First-principles data

rev-vdW-DF2 with HSE06 band edges run on rutile GeO2 [P42/mnm, #136], hydrogen interstitial defect, chemical potentials referenced to the elemental phases (remark: not checked against measurements) finished: formation energy with Fermi level in mid gap = -0.34 eV, most stable charge with Fermi level in mid gap = 1 e
r²SCAN with HSE06 band edges run on cubic SrTiO3, lanthanum substituting for strontium, chemical potentials referenced to the elemental phases (remark: not checked against measurements) finished: formation energy with Fermi level in mid gap = -2.53 eV, most stable charge with Fermi level in mid gap = 1 e
DFT-HSE06 run on tetragonal MgF2, copper interstitial defect, chemical potentials referenced to the elemental phases (remark: a lower state may be missing; not checked against measurements) finished: formation energy with Fermi level in mid gap = 3.03 eV, most stable charge with Fermi level in mid gap = 1 e, formation energy with Fermi level at valence band top (charge +2) = -5.32 eV, formation energy with Fermi level at valence band top (charge +1) = -1.71 eV, formation energy with Fermi level at valence band top (charge -1) = 14.09 eV
r²SCAN+rVV10 with HSE06 band edges run on trigonal Te [P3121, #152], lithium interstitial defect, chemical potentials referenced to the elemental phases (remark: an unsure finite-size correction; a lower state may be missing; not checked against measurements) finished: formation energy with Fermi level in mid gap = -1.04 eV, most stable charge with Fermi level in mid gap = 1 e
rev-vdW-DF2 with HSE06 band edges run on 2H-MoS2, cobalt substituting for molybdenum, chemical potentials referenced to the elemental phases (remark: not checked against measurements) finished: formation energy with Fermi level in mid gap = 4.03 eV, most stable charge with Fermi level in mid gap = -1 e
DFT-HSE06 run on Ge, substitutional copper impurity, chemical potentials referenced to the elemental phases (remark: an unsure finite-size correction; not checked against measurements) finished: formation energy with Fermi level in mid gap = 1.63 eV, most stable charge with Fermi level in mid gap = -1 e, formation energy with Fermi level at valence band top (charge -1) = 2.01 eV, formation energy with Fermi level at valence band top (charge -2) = 2.49 eV, formation energy with Fermi level at valence band top (charge -3) = 3.23 eV
DFT-HSE06 run on monoclinic HfO2 [P21/c], F on O's site, on the 4e site with 3 Hf + 1 O neighbours at a mean 2.19 Å, with the pure elements as reservoirs (remark: not checked against measurements) finished: formation energy with Fermi level in mid gap = -0.87 eV, most stable charge with Fermi level in mid gap = 1 e, formation energy with Fermi level at valence band top (charge +1) = -3.71 eV, formation energy with Fermi level at valence band top (charge 0) = 1.79 eV, formation energy with Fermi level at valence band top (charge -1) = 7.42 eV
r²SCAN with HSE06 band edges run on InAl7N8 [Cm], Cd on Al's site, an ordered alloy, on the 2a site with 4 N neighbours at a mean 1.91 Å, with the pure elements as reservoirs (remark: not converged with the cell's size; not checked against measurements) finished: formation energy with Fermi level in mid gap = 4.72 eV, most stable charge with Fermi level in mid gap = -1 e
rev-vdW-DF2 with HSE06 band edges run on GeSi3 [P-4m2], Ta on Si's site, an ordered alloy, on the 2g site with 2 Si + 2 Ge neighbours at a mean 2.38 Å, with the pure elements as reservoirs (remark: not checked against measurements) finished: formation energy with Fermi level in mid gap = 3.28 eV, most stable charge with Fermi level in mid gap = 1 e
DFT-HSE06 run on GaAl7N8 [Cm, #8], cadmium substituting for aluminum, atomically ordered alloy, substitution at the 2a Wyckoff site, 4 neighbouring N atoms, average site–N distance 1.90 Å, atoms exchanged with the pure elements (remark: a lower state may be missing; not checked against measurements) finished: formation energy with Fermi level in mid gap = 4.95 eV, most stable charge with Fermi level in mid gap = -1 e, formation energy with Fermi level at valence band top (charge +1) = 6.42 eV, formation energy with Fermi level at valence band top (charge 0) = 6.64 eV, formation energy with Fermi level at valence band top (charge -1) = 7.57 eV
r²SCAN with HSE06 band edges run on zinc-blende GaAs [F-43m], Re on Ga's site, with the pure elements as reservoirs (remark: not checked against measurements) finished: formation energy with Fermi level in mid gap = 3.12 eV, most stable charge with Fermi level in mid gap = 0.00 e
DFT-HSE06 run on cuprite Cu2O, ruthenium substituting for copper, chemical potentials referenced to the elemental phases (remark: a hybrid suits this metal reservoir poorly; not checked against measurements) finished: formation energy with Fermi level in mid gap = 1.79 eV, most stable charge with Fermi level in mid gap = 0.00 e, formation energy with Fermi level at valence band top (charge +1) = 1.14 eV, formation energy with Fermi level at valence band top (charge 0) = 1.79 eV, formation energy with Fermi level at valence band top (charge -1) = 3.48 eV
r²SCAN with HSE06 band edges run on anatase (TiO2), rhenium substituting for titanium, chemical potentials referenced to the elemental phases (remark: not checked against measurements) finished: formation energy with Fermi level in mid gap = 3.30 eV, most stable charge with Fermi level in mid gap = 3 e
r²SCAN+rVV10 with HSE06 band edges run on cristobalite-like GeSe2 [I-42d], C on Ge's site, with the pure elements as reservoirs (remark: not checked against measurements) finished: formation energy with Fermi level in mid gap = 3.37 eV, most stable charge with Fermi level in mid gap = 0.00 e
r²SCAN with HSE06 band edges run on Al7BN8 [Cm, #8], zinc substituting for boron, atomically ordered alloy, each species in equilibrium with its pure elemental phase (remark: not converged with the cell's size; not checked against measurements) finished: formation energy with Fermi level in mid gap = 0.11 eV, most stable charge with Fermi level in mid gap = -1 e
DFT-HSE06 run on In3AlAs4 [P-43m, #215], sodium interstitial defect, atomically ordered alloy, each species in equilibrium with its pure elemental phase (remark: a lower state may be missing; not checked against measurements) finished: formation energy with Fermi level in mid gap = -0.12 eV, most stable charge with Fermi level in mid gap = 1 e, formation energy with Fermi level at valence band top (charge +1) = -0.64 eV
r²SCAN with HSE06 band edges run on β-Si3N4, selenium substituting for nitrogen, at the 2c position, 3 × Si at ⟨d⟩ = 1.73 Å, Δμ = 0 for every species exchanged, relative to its elemental phase (remark: not converged with the cell's size; not checked against measurements) finished: formation energy with Fermi level in mid gap = 6.00 eV, most stable charge with Fermi level in mid gap = 1 e
DFT-HSE06 run on zinc-blende AlP [F-43m], Sb on Al's site, with the pure elements as reservoirs (remark: not checked against measurements) finished: formation energy with Fermi level in mid gap = 2.88 eV, most stable charge with Fermi level in mid gap = 2 e, formation energy with Fermi level at valence band top (charge +2) = 0.60 eV, formation energy with Fermi level at valence band top (charge +1) = 1.87 eV, formation energy with Fermi level at valence band top (charge 0) = 3.55 eV
DFT-HSE06 run on ceria (CeO2), yttrium substituting for cerium, chemical potentials referenced to the elemental phases (remark: a hybrid suits this metal reservoir poorly; not checked against measurements) finished: formation energy with Fermi level in mid gap = 1.86 eV, most stable charge with Fermi level in mid gap = -1 e, formation energy with Fermi level at valence band top (charge +3) = -0.08 eV, formation energy with Fermi level at valence band top (charge +2) = 0.29 eV, formation energy with Fermi level at valence band top (charge +1) = 1.33 eV, formation energy with Fermi level at valence band top (charge -1) = 3.67 eV
rev-vdW-DF2 with HSE06 band edges run on 2H-WSe2 [P63/mmc, #194], germanium substituting for tungsten, chemical potentials referenced to the elemental phases (remark: not checked against measurements) finished: formation energy with Fermi level in mid gap = 3.91 eV, most stable charge with Fermi level in mid gap = -1 e
DFT-HSE06 run on As2Se3 [C2/m], interstitial O, with the pure elements as reservoirs (remark: a lower state may be missing; not checked against measurements) finished: formation energy with Fermi level in mid gap = -0.35 eV, most stable charge with Fermi level in mid gap = 0.00 e, formation energy with Fermi level at valence band top (charge 0) = -0.35 eV, formation energy with Fermi level at valence band top (charge -2) = 0.77 eV
rev-vdW-DF2 with HSE06 band edges run on ScAl7N8 [Cm, #8], magnesium substituting for scandium, atomically ordered alloy, each species in equilibrium with its pure elemental phase (remark: not checked against measurements) finished: formation energy with Fermi level in mid gap = 1.77 eV, most stable charge with Fermi level in mid gap = -1 e
r²SCAN with HSE06 band edges run on ZrO2 [P42/nmc], Na on Zr's site, with the pure elements as reservoirs (remark: not checked against measurements) finished: formation energy with Fermi level in mid gap = 7.05 eV, most stable charge with Fermi level in mid gap = -3 e
r²SCAN+rVV10 with HSE06 band edges run on ZnTe [F-43m], Ni on Zn's site, with the pure elements as reservoirs (remark: not checked against measurements) finished: formation energy with Fermi level in mid gap = 1.32 eV, most stable charge with Fermi level in mid gap = -1 e
DFT-HSE06 run on monoclinic Ga2O3, yttrium substituting for gallium, 4i site, CN = 6 (O), d_avg = 2.00 Å, each μ equal to that of the pure element (remark: a hybrid suits this metal reservoir poorly; not checked against measurements) finished: formation energy with Fermi level in mid gap = -3.52 eV, most stable charge with Fermi level in mid gap = 0.00 e, formation energy with Fermi level at valence band top (charge 0) = -3.52 eV
DFT-HSE06 run on α-SnO [P4/nmm, #129], phosphorus substituting for oxygen, chemical potentials referenced to the elemental phases (remark: an unsure finite-size correction; not checked against measurements) finished: formation energy with Fermi level in mid gap = 4.53 eV, most stable charge with Fermi level in mid gap = -1 e, formation energy with Fermi level at valence band top (charge -1) = 4.70 eV
r²SCAN with HSE06 band edges run on hexagonal MoSi2, boron interstitial defect, chemical potentials referenced to the elemental phases (remark: an unsure finite-size correction; a lower state may be missing; not checked against measurements) finished: formation energy with Fermi level in mid gap = 3.77 eV, most stable charge with Fermi level in mid gap = 3 e
rev-vdW-DF2 with HSE06 band edges run on ZrSiO4 [I41/amd, #141], chlorine substituting for oxygen, chemical potentials referenced to the elemental phases (remark: not converged with the cell's size; not checked against measurements) finished: formation energy with Fermi level in mid gap = 4.51 eV, most stable charge with Fermi level in mid gap = 1 e
rev-vdW-DF2 with HSE06 band edges run on beta-SiC, hydrogen interstitial defect, chemical potentials referenced to the elemental phases (remark: not checked against measurements) finished: formation energy with Fermi level in mid gap = 1.70 eV, most stable charge with Fermi level in mid gap = 1 e
r²SCAN with HSE06 band edges run on ZnInGaO4 [R3m], Mn on Zn's site, with the pure elements as reservoirs (remark: not checked against measurements) finished: formation energy with Fermi level in mid gap = -1.66 eV, most stable charge with Fermi level in mid gap = 1 e
DFT-HSE06 run on HfZrO4 [P-1, #2], aluminum substituting for hafnium, atomically ordered alloy, each species in equilibrium with its pure elemental phase (remark: a hybrid suits this metal reservoir poorly; not checked against measurements) finished: formation energy with Fermi level in mid gap = 3.78 eV, most stable charge with Fermi level in mid gap = -1 e, formation energy with Fermi level at valence band top (charge +1) = 3.99 eV, formation energy with Fermi level at valence band top (charge -1) = 6.50 eV
r²SCAN with HSE06 band edges run on AlAs, tin substituting for aluminum, chemical potentials referenced to the elemental phases (remark: not checked against measurements) finished: formation energy with Fermi level in mid gap = 1.26 eV, most stable charge with Fermi level in mid gap = 1 e